compound	case	functional	remark	result
clean Si(001)-2×1 with +3.0% in-plane biaxial strain	reaction Si2H6(g) → Si2H5* + H* (dissociative adsorption) at the two atoms of one dimer (bare Si and bare Si), 2.51 nm² supercell	transition-state theory on r²SCAN+rVV10	this method missed its lab check on barriers	log10 k_ads→TS (k in s⁻¹) at 800 °C 11.4; log10 k_ads→TS (k in s⁻¹) at 1000 °C 11.5
Si(001)-(2×1):H	reaction SiH3(g) + H* → SiH4(g) (abstraction by a radical) at a surface Ge atom next to Ge, 2.36 nm² supercell	transition-state theory on HSE06-D3(BJ)//r²SCAN+rVV10	r2SCAN+rVV10 missed its lab check on barriers	log10 k_ads→TS (k in s⁻¹) at 800 °C 11.9